DFT results

When NaLiNb4O10 [C2/m] is calculated with SevenNet-l3i5 (machine-learned potential) (remark: doubtful: the cell and its end members may not have kept one structure), the energy of mixing ΔE_mix (reference states: NaNb2O5 and LiNb2O5, both in space group Cmmm) is -1.189 meV/atom.